Computed values

| Compound | Case | Method | Remark | Energy of the equally strained crystal that it was cut from relative to the bulk monoclinic (P21/c) phase without strain [meV per cation] |
|---|---|---|---|---|
| free-standing ZrO<sub>2</sub> slab (parent phase: polar orthorhombic Pca21, orientation: (100), cation layers: 6) | polar axis c, at +1.5% biaxial strain, bare | r²SCAN+rVV10 | not checked against measurements | 54.9 |
| free-standing (100) slab of antipolar orthorhombic (Pbca) Hf<sub>0.5</sub>Zr<sub>0.5</sub>O<sub>2</sub> with 6 cation layers | indexed on a 10.0 × 5.2 × 5.1 Å cell, Hf and Zr in alternate planes, at -3% biaxial strain, bare | r²SCAN+rVV10 | not checked against measurements | 104.8 |
| free-standing HfO<sub>2</sub> slab (parent phase: polar orthorhombic Pca21, orientation: (010), cation layers: 6) | polar axis c, at +1.5% biaxial strain, bare | LDA on r²SCAN+rVV10 geometries | not checked against measurements | 87.8 |